Relaxed structures from a DFT study of these cases:
- Ag on Ti's site in Ti5Si3 (P63/mcm)
- Ag on Si's site in Ti5Si3 (P63/mcm)
- interstitial Ag in Ti5Si3 (P63/mcm)
- an added Ag atom in Ti5Si3 (P63/mcm)
- dissolved Ag in Ti5Si3 (P63/mcm)
- Ag migration by the interstitial mechanism in Ti5Si3 (P63/mcm)
- Ag migration by the vacancy mechanism in Ti5Si3 (P63/mcm)

They can include metastable forms and reference structures, such as a clean host or a free molecule. Learned potentials proposed many of the starting structures, and made any amorphous part.

The perfect supercell (54 Si and 90 Ti atoms), relaxed in r2SCAN:
144
Lattice="11.1664 -6.4469 0 0 -12.8939 0 0 0 -15.3387" pbc="T T T"
Ti 10.231 -17.726 -14.063
Si 8.899 -15.419 -14.062
Ti 6.508 -14.507 -14.062
Ti 1.86 -12.893 -14.062
Si 4.524 -12.892 -14.062
Ti 9.305 -12.893 -14.062
Ti 6.509 -11.279 -14.062
Si 1.453 -10.367 -14.062
Si 8.898 -10.367 -14.062
Si 5.177 -8.973 -14.062
Ti 2.786 -8.061 -14.062
Ti 10.23 -8.06 -14.062
Si 0.802 -6.445 -14.062
Ti 5.583 -6.446 -14.062
Si 8.246 -6.445 -14.062
Ti 2.786 -4.832 -14.062
Si 5.176 -3.92 -14.062
Si 1.455 -2.526 -14.062
Ti 11.163 -15.041 -12.784
Ti 3.717 -10.744 -12.784
Ti 11.162 -10.744 -12.784
Ti 7.44 -8.594 -12.784
Ti 7.44 -4.297 -12.784
Ti 3.718 -2.147 -12.783
Si 9.703 -16.812 -11.506
Si 5.982 -15.418 -11.506
Ti 8.371 -14.506 -11.506
Si 2.912 -12.893 -11.505
Ti 5.575 -12.892 -11.506
Si 10.356 -12.893 -11.505
Ti 0.928 -11.277 -11.506
Ti 8.372 -11.277 -11.506
Si 5.981 -10.365 -11.506
Si 2.26 -8.971 -11.506
Si 9.704 -8.971 -11.506
Ti 4.649 -8.059 -11.505
Ti 1.853 -6.445 -11.506
Si 6.634 -6.446 -11.505
Ti 9.297 -6.445 -11.506
Ti 4.65 -4.831 -11.505
Si 2.259 -3.919 -11.506
Ti 0.927 -1.612 -11.505
Ti 11.163 -15.042 -10.228
Ti 3.717 -10.744 -10.228
Ti 11.162 -10.744 -10.227
Ti 7.44 -8.594 -10.227
Ti 7.44 -4.297 -10.227
Ti 3.718 -2.148 -10.227
Ti 10.231 -17.726 -8.95
Si 8.899 -15.42 -8.949
Ti 6.508 -14.508 -8.949
Ti 1.86 -12.893 -8.949
Si 4.524 -12.892 -8.95
Ti 9.305 -12.893 -8.949
Ti 6.508 -11.279 -8.95
Si 1.453 -10.367 -8.949
Si 8.897 -10.367 -8.949
Si 5.177 -8.973 -8.949
Ti 2.786 -8.061 -8.949
Ti 10.23 -8.061 -8.949
Si 0.802 -6.445 -8.95
Ti 5.582 -6.446 -8.949
Si 8.246 -6.445 -8.95
Ti 2.786 -4.832 -8.949
Si 5.176 -3.92 -8.949
Si 1.455 -2.526 -8.949
Ti 11.162 -15.041 -7.671
Ti 3.717 -10.744 -7.671
Ti 11.162 -10.744 -7.671
Ti 7.44 -8.594 -7.671
Ti 7.44 -4.297 -7.671
Ti 3.718 -2.148 -7.671
Si 9.703 -16.812 -6.393
Si 5.982 -15.418 -6.393
Ti 8.371 -14.506 -6.393
Si 2.912 -12.893 -6.393
Ti 5.575 -12.893 -6.393
Si 10.356 -12.893 -6.393
Ti 0.928 -11.278 -6.393
Ti 8.372 -11.278 -6.393
Si 5.981 -10.366 -6.393
Si 2.26 -8.971 -6.393
Si 9.704 -8.971 -6.393
Ti 4.649 -8.059 -6.393
Ti 1.853 -6.445 -6.393
Si 6.634 -6.446 -6.392
Ti 9.297 -6.445 -6.393
Ti 4.65 -4.831 -6.392
Si 2.259 -3.919 -6.393
Ti 0.927 -1.612 -6.393
Ti 11.162 -15.041 -5.115
Ti 3.717 -10.744 -5.115
Ti 11.162 -10.744 -5.114
Ti 7.44 -8.595 -5.114
Ti 7.44 -4.297 -5.114
Ti 3.718 -2.148 -5.114
Ti 10.23 -17.726 -3.837
Si 8.899 -15.42 -3.836
Ti 6.508 -14.508 -3.836
Ti 1.86 -12.893 -3.836
Si 4.524 -12.892 -3.836
Ti 9.305 -12.893 -3.837
Ti 6.508 -11.279 -3.837
Si 1.453 -10.367 -3.837
Si 8.897 -10.367 -3.836
Si 5.177 -8.973 -3.836
Ti 2.786 -8.061 -3.836
Ti 10.23 -8.061 -3.836
Si 0.802 -6.445 -3.837
Ti 5.582 -6.446 -3.836
Si 8.246 -6.445 -3.837
Ti 2.786 -4.832 -3.836
Si 5.175 -3.92 -3.836
Si 1.454 -2.526 -3.836
Ti 11.162 -15.041 -2.558
Ti 3.717 -10.744 -2.558
Ti 11.162 -10.744 -2.558
Ti 7.44 -8.594 -2.558
Ti 7.439 -4.297 -2.558
Ti 3.718 -2.147 -2.558
Si 9.703 -16.812 -1.28
Si 5.982 -15.418 -1.28
Ti 8.371 -14.506 -1.28
Si 2.911 -12.893 -1.279
Ti 5.575 -12.892 -1.28
Si 10.356 -12.893 -1.28
Ti 0.927 -11.278 -1.28
Ti 8.372 -11.277 -1.28
Si 5.981 -10.366 -1.28
Si 2.26 -8.971 -1.28
Si 9.704 -8.971 -1.28
Ti 4.649 -8.059 -1.279
Ti 1.853 -6.445 -1.28
Si 6.634 -6.446 -1.28
Ti 9.297 -6.445 -1.28
Ti 4.65 -4.831 -1.279
Si 2.259 -3.919 -1.279
Ti 0.927 -1.612 -1.28
Ti 11.162 -15.041 -0.002
Ti 3.717 -10.744 -0.002
Ti 11.162 -10.744 -0.002
Ti 7.44 -8.594 -0.002
Ti 7.44 -4.297 -0.002
Ti 3.718 -2.148 -0.001
